Computed values

* α-cristobalite SiO<sub>2</sub>(101) surface with 4.9 single silanols/nm², etch step (*O)3SiH + H2O(g) → (*O)3Si(OH) + H2(g) (H2O replacing H), 1.63 nm² surface cell: r²SCAN+rVV10 (remark: charges from the smooth valence density) Bader charge on the reacting Si in the TS 3.20 e, Bader charge on the reacting O in the TS -1.41 e